Calculations on a Si vacancy with added 3 H near the interface of SiO2 on the polar faces of 4H-SiC (interface 1 (SiO2 on the silicon face, (0001), of 4H-SiC), 0.7 Å into the 4H-SiC) with TASK (remark: one site in one model; the same calculation in HSE06 missed its lab check) yield an Et − Ev (0/-1), 4H-SiC of 1.25 eV.